At the SCAN+rVV10 level, the neutral Al vacancy in AgAlGeS4 in I-4 (35-atom cell, from the pure elements) (remark: doubtful: it includes the strain energy of another functional's geometry) shows a defect formation enthalpy ΔHf of 6.50 eV.
According to r2SCAN meta-GGA, the neutral Ni vacancy in Y5Ni2Te in Fmmm (32-atom cell) has an average nearest-neighbor outward relaxation at the defect site of 0.066 Å and a largest atomic shift in the host crystal of 0.118 Å.